With HISS, we obtain for Al substituting for In, with H added, near the a-HfO2/a-In2O3 interface (at a depth of 3.0 Å in amorphous In2O3 from interface 1) (remark: one site in one model; the same calculation in HSE06 missed its lab check) a transition level above valence band of amorphous In2O3 (+3/+1) of 1.94 eV.